LAK on r2SCAN geometries run on Cu-doped ZnTe (F-43m, 5.6×10²⁰ cm⁻³, 3.12% of Zn sites substituted), neutral dopants in a periodic supercell, lattice constants fixed at the undoped r2SCAN+rVV10 values, without SOC (remark: not checked against measurements) finished: mean energy of the Cu d level in the valence band (above the valence band edge) = -0.38 eV, bottom of the Cu d level in the valence band (above the valence band edge) = -0.65 eV, top of the Cu d level in the valence band (above the valence band edge) = -0.22 eV, filling of the Cu d level in the valence band = 99 %, share on Cu of the Cu d level in the valence band = 30 %